DFT results

molybdenum (Mo) in Im-3m, (001) facet, slab thickness = 6.3 Å
functional: r²SCAN+rVV10
work function Φ: 3.91 eV
lab value: work function 4.5 eV (single crystal, (001) face, thermionic emission)

HfTiNbN$_{3}$ in Imm2, (010) facet, slab thickness = 6.5 Å
functional: PBEsol
work function Φ: 2.66 eV

PdZn, (101) film, ~9 Å thick, outermost Zn replaced by Mg
functional: PBE
work function Φ: 4.11 eV

YAuPb in F-43m, (110) facet, slab thickness = 9.5 Å
functional: r²SCAN
remark: doubtful
work function Φ: 3.71 eV

TaW in Cmmm, (010) facet, slab thickness = 13.8 Å
functional: PBE
work function Φ: 4.75 eV

TaTiSi$_{2}$, (100) film, ca. 7 Å thick, in the ordered crystal's own setting
functional: PBE
work function Φ: 4.08 eV

TiTaC$_{2}$ in R-3m, (11-20) facet, slab thickness = 4.6 Å
functional: PBEsol
work function Φ: 4.05 eV

sodium (Na) in Pm-3n, (001) facet, slab thickness = 10.8 Å
functional: PW91
work function Φ: 2.59 eV
lab value: Na (phase not stated): work function 2.75 eV (polycrystal or average over low-index faces)

HfSTe in P3m1, sheet, layer count 4
functional: rVV10
remark: doubtful
work function Φ: 4.92 eV

rock-salt TiN in Fm-3m, (001) surface, 10.6 Å film
functional: PBE
work function Φ: 2.90 eV
lab value: TiN (Fm-3m): work function 4.5 eV

CdCl2-type cobalt chloride, sheet, thickness 1 layer
functional: vdW-DF-cx
work function Φ: 6.12 eV

AlCu in P-6m2, (11-20) facet, slab thickness = 13.8 Å
functional: LDA
work function Φ: 4.26 eV